First-principles data

[rev-vdW-DF2] H on tetragonal MoSi2(112), Si-terminated and precovered with 9.7 CO fragments/nm², 1.24 nm² cell (remark: the surface itself rearranges; the layer rearranges into a lower form than its reference; may include a further rebuilding of the surface): minimum bond length from adsorbed-species hydrogen to surface silicon = 1.49 Å
[r²SCAN+rVV10] HBr on bare Si(111)-(2×2) featuring adatoms and rest atoms, coverage 0.65 per nm², intact (remark: at best metastable, as a reacted form is lower in r2SCAN+rVV10): min. d(H–Si), adsorbate H to surface Si = 1.84 Å, largest Δd(Br-H) on adsorption = 0.210 Å
[rev-vdW-DF2] atomic H adsorbed on Si-terminated Mo3Si(110) precovered with 8.9 C per nm², 1.35 nm² cell (remark: the surface itself rearranges; may include a further rebuilding of the surface): minimum bond length from adsorbed-species hydrogen to surface silicon = 1.50 Å
[rev-vdW-DF2] atomic H adsorbed on Si-terminated NbSi2(10-12) precovered with 3.9 SiCl per nm², 1.53 nm² cell: minimum bond length from adsorbed-species hydrogen to surface silicon = 1.66 Å, minimum bond length from adsorbed-species hydrogen to surface niobium = 2.03 Å